Simulation summary

Task: estimate the DFT-HSE06 result for the (110) surface of K2MnH6 (Fm-3m) (5.7 Å film).
Answer: magnetic moment per atom 0.3 μB per atom

Q: What does HSE03 give for a (0 1 0) slab of Al7Co2Fe2 (C2/m) (d_slab = 11.1 Å)?
A: The magnetic moment per atom is 0.6 μB per atom.

Task: estimate the r2SCAN+rVV10 result for FeTaTe2 (P3m1).
Answer: magnetic moment per atom 0.2 μB per atom

Q: What does DFT-PBEsol give for a (110) film of NiAl5 (about 8 Å thick, with Co for the outermost Al)?
A: The magnetic moment per atom is 0.4 μB per atom.

Q: What does DFT-r2SCAN give for a (1 1 1) slab of Co6BSn2 (Fm-3m) (d_slab = 12.9 Å) (remark: doubtful)?
A: The magnetic moment per atom is 0.9 μB per atom.

Task: estimate the DFT-HSE06 result for Cu4AlMo (C2).
Answer: magnetic moment per atom 0.2 μB per atom

Q: What does DFT-HSE06 give for AlIrMn2 (F-43m)?
A: The magnetic moment per atom is 2.0 μB per atom.

Q: What does DFT-HSE06 give for a (0001) slab of Al2CoFe4 (R-3m) (d_slab = 17.3 Å)?
A: The magnetic moment per atom is 1.7 μB per atom.

Task: estimate the DFT-PBEsol result for the (001) surface of MnPt6Ni5 (P2/m) (6.5 Å film).
Answer: magnetic moment per atom 0.7 μB per atom

Task: estimate the HSEsol result for a (1 1 0) slab of OsLaRa2O6 (Fm-3m) (d_slab = 9.1 Å) (remark: not the ground state).
Answer: magnetic moment per atom 0.3 μB per atom

Q: What does DFT-PBEsol give for a (100) film of HfWTi2O8 (about 10 Å thick ({100} on the underlying tetragonal axes), with S for the outermost O)?
A: The magnetic moment per atom is 0.1 μB per atom.

Task: estimate the DFT-PBEsol result for a (0 1 0) slab of cobalt pyrophosphate (Co2P2O7) (P21/c) (d_slab = 4.8 Å) (remark: not the ground state).
Answer: magnetic moment per atom 0.5 μB per atom

Task: estimate the r2SCAN+rVV10 result for a (1 0 0) slab of sodium nickel oxide (NaNiO2) (Pmmn) (d_slab = 5.6 Å).
Answer: magnetic moment per atom 0.5 μB per atom

Q: What does DFT-HSE06 give for a (1 0 0) slab of CoAg2Ba2O2Se2 (I4/mmm) (d_slab = 6.0 Å)?
A: The magnetic moment per atom is 0.3 μB per atom.

Task: estimate the PBEsol+SOC result for a (1 1 0) slab of L10 NiFe (d_slab = 8.7 Å).
Answer: magnetic moment per atom 1.7 μB per atom

Task: estimate the DFT-r2SCAN result for the (100) surface of KEuPdO3 (C2/m) (6.3 Å film).
Answer: magnetic moment per atom 1.0 μB per atom